* AuCu3-type LaPd3, -2% biaxial strain in the (001) plane: PET-MAD-S 1.6 (machine-learned potential) lowest optical phonon at the zone centre (negative if imaginary) 91.49 cm⁻¹
* YSc2AlN4 [I-4m2]: PET-MAD-S 1.6 (machine-learned potential) lowest optical phonon at the zone centre (negative if imaginary) -225.2 cm⁻¹
* ordered PbSe0.5Te0.5 [P3m1], on the lattice of Hg2SeTe: vdW-DF-C09 lowest optical phonon at the zone centre (negative if imaginary) 30.26 cm⁻¹
* hafnium titanium nickel silicide (HfTi2NiSi4) [Pm]: PET-OMat-S (machine-learned potential) lowest optical phonon at the zone centre (negative if imaginary) 101.9 cm⁻¹